First-principles data

- F adatom at the Se surface of suspended single-layer Janus 2H-WSSe: hybrid DFT (HSE06) (remark: not checked against measurements) formation energy when neutral (from F2 gas) -0.36 eV
- Y_Mo with an adjacent Se vacancy in freestanding single-layer 2H-MoSe$_{2}$: hybrid DFT (HSE06) (remark: not checked against measurements) formation energy when neutral (from hcp Y, bcc Mo and solid Se) 2.46 eV
- adjacent Nb_W–P_S complex in free-standing monolayer 2H-WS$_{2}$: rev-vdW-DF2 (remark: a lower bound, as the guest's own compounds aren't counted; not checked against measurements) formation energy when neutral (W-rich, with Nb from bcc Nb and P from black P) 0.34 eV, formation energy when neutral (S-rich, with Nb from bcc Nb and P from black P) -0.90 eV
- Fe on Zr's site in free-standing monolayer 1T-ZrS2: rev-vdW-DF2 (remark: not checked against measurements) formation energy when neutral (from bcc Fe and hcp Zr) 5.19 eV
- substitutional defect Al_Se in an unsupported 1T-PtSe$_{2}$ sheet one monolayer thick: hybrid DFT (HSE06) (remark: depends on the cell's size; a hybrid suits the metal reservoir poorly; a lower bound, as the guest's own compounds aren't counted; not checked against measurements) formation energy when neutral (Pt-rich, with Al from fcc Al) 0.23 eV, formation energy when neutral (Se-rich, with Al from fcc Al) 1.01 eV